Calculated properties

According to DFT-r2SCAN, interstitial K in wurtzite BeO (space group P63mc) (in the lowest form on its migration path) (remark: not checked against measurements) has a lowest principal value of the elastic dipole (positive if it expands the crystal) (charge +1, Fermi level at the valence band top) of 31.6 eV, a middle principal value of the elastic dipole (positive if it expands the crystal) (charge +1, Fermi level at the valence band top) of 34.9 eV and a highest principal value of the elastic dipole (positive if it expands the crystal) (charge +1, Fermi level at the valence band top) of 42.4 eV. At the RPBE//r²SCAN+rVV10 level, the reaction O-H* + O-Ti(OMe)3* → (O)2Ti(OMe)2* + MeOH (later ligand exchange; following O-H* + Ti(OMe)4 → O-Ti(OMe)3* + MeOH; the grafted Ti is bonded to one O and one OH of the surface) on hydroxylated anatase TiO2(001), with 4.7 terminal OH per nm² (1.28 nm² cell) (remark: not checked against measurements) shows a reaction energy (to the separated products, at the best site found) of -0.45 eV. According to DD-PBE0 on HSE06 geometries, the Cl–Mg complex (ClO–MgGa) in monoclinic Ga2O3 (charge +1, spin 1/2, on the O site with 3 Ga at a mean 1.91 Å and the Ga site with 6 O at a mean 2.00 Å, about C1 symmetry, nucleus: O with 2 Ga at 1.82 Å and 1 Mg at 1.95 Å, 2.82 Å from the atom with the most spin) has an isotropic ¹⁷O hyperfine coupling a of -6.83 MHz, an axial ¹⁷O hyperfine coupling b (A∥ = a + 2b) of -5.59 MHz, a quadrupole coupling eQVzz/h of ¹⁷O of 5.46 MHz and a net spin on the atom (in its Voronoi cell) of 0.030 electrons. At the LAK on r²SCAN geometries level, an In atom (bonded to 6 O; 3.71 Å from the defect) at an O vacancy with one H 2.3 Å away (charge +1; as H on metal; the missing O was bonded to 1 In, 1 Ga and 2 Zn; the metals nearest to the vacant site are Ga at 2.0 Å, Zn at 2.2 Å, Zn at 2.4 Å, In at 3.0 Å and Ga at 3.1 Å) in amorphous InGaZnO4 (remark: such values missed their lab check, which had only other elements; a learned potential made the glass) shows a quadrupole coupling C_Q of ¹¹⁵In of -152 MHz. At the RPBE on r²SCAN geometries level, vacancy-assisted Re migration in Mo2C (space group Pbcn, no. 60) (on Mo's site, paired with a vacancy of Mo, axes a < c < b) (remark: the same calculation in r2SCAN missed its lab check) shows an activation energy of diffusion at a fixed vacancy concentration of 2.50 eV. According to DFT-HSE06, the O–S complex (OP–SP) in ZB InP (charge +1, spin 1/2, about Cs symmetry, nucleus: O with 4 In at 2.30 to 2.31 Å, part of the defect, 2.31 Å from the atom with the most spin) (remark: this charge is never the stable one) has a principal ¹⁷O hyperfine value (smallest in size) of -336 MHz, a principal ¹⁷O hyperfine value (middle in size) of -336 MHz, a principal ¹⁷O hyperfine value (largest in size) of -340 MHz and a core-polarization part of the isotropic ¹⁷O hyperfine coupling of -11.0 MHz. At the DFT-r2SCAN level, an O atom (neighbours Zn at 1.94 Å (which has 4 O), Zn at 2.00 Å (4 O), In at 2.14 Å (5 O), Zn at 2.18 Å (4 O); 2.32 Å from the defect) at an O vacancy holding two H (charge 0; as two H on metals; the missing O was bonded to 3 In and 1 Zn; nearest metals In at 2.0 Å, Zn at 2.3 Å, In at 2.5 Å, In at 2.5 Å and Zn at 2.6 Å) in amorphous In-Ga-Zn oxide (In:Ga:Zn = 2:1:3) (remark: such values missed their lab check; a learned potential made the glass) shows a quadrupole coupling C_Q of ¹⁷O of 2.15 MHz and a field-gradient asymmetry η of 0.51. At the CCSD(T)//ωB97X-D3(BJ) level, the gas-phase dissociation MoO2Cl(NMe2) → MoO2(NMe2) + Cl (remark: not checked against measurements; some of this molecule's thresholds have a large triples correction) shows a bond dissociation energy at 0 K of 4.33 eV. At the LC-ωPBE-D3(BJ)/SMD//B3LYP-D4 level, the aqueous cleavage of the Ge-O bond of Ge(GeH3)(OH)2-OGeH3 (a cluster model of germanium's native oxide) by HF with H3O⁺ (3 further explicit waters, etchant at 1 mol/L, its parts already together, associative path) (remark: this method missed its lab check) shows a Gibbs energy of the reactant complex relative to the separated reactants (25 °C) of 19.2 kJ/mol, a Gibbs energy of the first transition state relative to the separated reactants (Ge-F forms and H transfer, 25 °C) of 28.4 kJ/mol, a Gibbs energy of the first intermediate relative to the separated reactants (adduct, 25 °C) of 4.5 kJ/mol, a Gibbs energy of the second transition state relative to the separated reactants (H transfer, 25 °C) of 13.5 kJ/mol, a Gibbs energy of the second intermediate relative to the separated reactants (adduct, 25 °C) of 16.9 kJ/mol and a Gibbs energy of the third transition state relative to the separated reactants (Ge-O breaks, 25 °C) of 20.8 kJ/mol. At the PBEsol on HSE06 geometries level, a Te substitutional on O (TeO) in monoclinic HfO2 (space group P21/c, no. 14) (charge +1, spin 1/2, on the O site with 3 Hf at a mean 2.08 Å, about C1 symmetry, nucleus: O with 3 Hf at 2.04 to 2.29 Å, 2.63 Å from the atom with the most spin) (remark: this charge is never the stable one) shows an isotropic ¹⁷O hyperfine coupling a of -16.9 MHz, an axial ¹⁷O hyperfine coupling b (A∥ = a + 2b) of -16.4 MHz, a quadrupole coupling eQVzz/h of ¹⁷O of -0.52 MHz and a net spin on the atom (in its Voronoi cell) of 0.109 electrons. According to r²SCAN+rVV10//rev-vdW-DF2, Mo(C6H6)2* → Mo(C6H6)* + C6H6* on silicon-terminated tetragonal MoSi2(112) with 19.4 preadsorbed Mo/nm² (1.65 nm² cell) (remark: the same calculation in rev-vdW-DF2 missed its lab check on clean surfaces' barriers; the barrier may be far too high, as the path may not begin at the reactant's lowest pose; the surface itself rearranges; the clean surface's value is doubtful; only an estimate, as no saddle converged; it binds differently on the clean surface) has an energy of the transition state less that on the clean surface, both relative to the gas of -6.31 eV. According to ωB97M-V with measured sublimation enthalpies, the reaction Ru(dmbd)(CO)3(g) + 12 H2O(g) → Ru(s) + 6 CO2(g) + 3 CO(g) + 17 H2(g) (dmbd: 2,3-dimethylbutadiene) (remark: this method missed its lab check) has a reaction enthalpy at 298 K of 6.90 eV. At the r²SCAN+rVV10 level, the etch step (*O)3Si(CH3) + HF(g) + NH3(g) → (*O)2SiF(CH3) + *OH + NH3(g) (HF breaking the Si-O back bond, with NH3 as the proton's relay) on α-cristobalite SiO2(101) with 4.9 Si-CH3 per nm² (1.63 nm² cell) (remark: not checked against measurements) shows a co-adsorption energy of both molecules before reaction (negative if bound) of -1.02 eV, a reaction energy (from the separated reactants to the separated products) of -0.01 eV, a reaction energy (from the separated reactants to the separated products, at the best site found) of -0.51 eV and a reaction energy (from the separated reactants to the adsorbed products, before desorption) of -0.27 eV. At the RPBE + defect scattering theory level, C at a vacancy of Au near Au on Al's site in AuAl (space group P21/m) (replacing one 2e Al atom whose nearest neighbor is Au at 2.59 Å, cell with β = 92°) (remark: not checked against measurements; less reliable, as a host atom has left its site; may depend on the cell's size) shows a residual resistivity in the dilute limit (averaged over directions) of 41.2 μΩ cm per at.%. According to rev-vdW-DF2, the decomposition of adsorbed Si(CH3)3(OC(CH3)(CHC(CH3)(O))) to adsorbed acetylacetonate and adsorbed Si(CH3)3 on Cu(111) (acac: acetylacetonate) has a O-Si distance in the transition state (breaking bond) of 2.10 Å, a magnitude of the transition state's imaginary frequency (rigid slab) of 180 cm-1, a net Bader charge on the adsorbate in the transition state of -0.34 e and a zero-point correction to the forward barrier of -0.06 eV. At the DFT-r2SCAN level, a single Rb impurity in porous organosilicate glass (SiCOH) with methyl groups numbering two-thirds of the Si atoms (charge +1, Fermi level at mid-gap, mean over cells' lowest sites) (remark: not checked against measurements; the glass is a bond-switching model) shows a solution energy (against bulk Rb) of -1.80 eV and a solution energy (against a free Rb atom) of -2.55 eV. According to r²SCAN ΔSCF on r²SCAN+rVV10 geometries, a surface O atom (bonded to 2 Zr; accepting an H bond from N; 0.4 Å below the adsorbate-free surface's top heavy atom) beside reacted Hf(NEt2)4 (turned into C16H41HfN4 (with H from the slab, on O)) on monoclinic ZrO2(-111) hydroxylated to 4.5 bridged OH groups/nm² (coverage 0.56 per nm²) (remark: its lab check passed, but had no case like this; other products may be lower) has a core-level O 1s binding energy (from the vacuum level of the adsorbate-free surface, calibrated to one measured line) of 533.59 eV, a core-level O 1s binding-energy shift (relative to the substrate's own line) of -1.07 eV, an initial-state part of the O 1s shift (relative to the substrate's own line) of -0.93 eV and a final-state (screening) part of the O 1s shift (relative to the substrate's own line) of -0.14 eV. According to HSE06 on r²SCAN geometries, a Ga atom (bonded to 5 O; 3.78 Å from the defect) at interstitial H (charge -1; as a hydroxyl; nearest metals Zn at 2.3 Å, Ga at 2.5 Å, Ga at 3.1 Å, Zn at 3.4 Å and Ga at 3.4 Å) in amorphous oxide of Ga and Zn in the atomic ratio 2:1 (remark: such values missed their lab check; a learned potential made the glass; metals trap two of the electrons) has a quadrupole coupling C_Q of ⁷¹Ga of -11.1 MHz. According to LDA on PBEsol geometries, random substitution of nitrogen by fluorine in TiN (space group Fm-3m, no. 225) (2.9 per 100 lattice sites, or 6% of the N sites) has a density of states at the Fermi level of 0.41 states/(eV atom). According to r²SCAN on r²SCAN+rVV10 geometries, an N atom (in C9H17N2Zr; bonded to 2 C and Zr) of the adsorbed product of the step O-H* + ZrCp(NMe2)3 → O-Zr(C5H5)(NMe2)2* + HNMe2 on hydroxylated bixbyite In2O3(111) surface with 3.4 bridging OH groups per nm² (coverage 0.56 per nm²) (remark: the product may have lower forms) has a Bader charge of N (ground state) of -1.28 e, a Bader charge of N (with the core hole, counting its charge) of -1.20 e and an adsorbate's gain of Bader electrons with the core hole (which overstates the charge transfer) of 0.23. According to r²SCAN+rVV10, antipolar HfO2 (Pbca) with Y at 6.25% of cation sites and 1.56% of O sites left vacant for charge compensation, dopants filling neighbouring cation planes sequentially, planes normal to c of the polar phase (stress-free, Hf30Y2O63 cell) (remark: not checked against measurements) has a calculated band gap (counting any defect levels) of 3.8 eV. At the DFT-HSE06 level, wurtzite GaN with 4.17% of the anions replaced by As (stress-free, Ga48N46As2 cell, single domain) (remark: not checked against measurements) shows a piezoelectric constant e33 of 0.76 C/m², a piezoelectric constant e31 of -0.36 C/m², a piezoelectric constant e15 of -0.26 C/m² and a piezoelectric constant e31,f of a clamped film of -0.55 C/m². At the PBEsol on rescaled r²SCAN geometries level, an additional Br atom in a-Ta2N (in one cell, at the highest saddle of the easiest endless path, with nearby atoms Ta 2.42, Ta 2.43, Ta 2.56, N 2.66, Ta 2.67, N 2.72, N 2.73, Ta 2.76, Ta 2.95 Å away, without zero-point energy) (remark: not checked against measurements; an unconverged hop may be higher; for H in metallic glasses such barriers are mostly above the measured ones; a learned potential made the glass) shows an activation energy of permeation (per atom, from Br2 gas) of 4.70 eV. According to DD-r²SCAN, the Cu–N complex (CuZn–NO) in wurtzite ZnO (space group P63mc, no. 186) (in its lowest form at each charge) (remark: not checked against measurements) has a lowest principal value of the elastic dipole (positive if it expands the crystal) (charge 0) of -1.2 eV, a middle principal value of the elastic dipole (positive if it expands the crystal) (charge 0) of 0.8 eV and a highest principal value of the elastic dipole (positive if it expands the crystal) (charge 0) of 2.6 eV.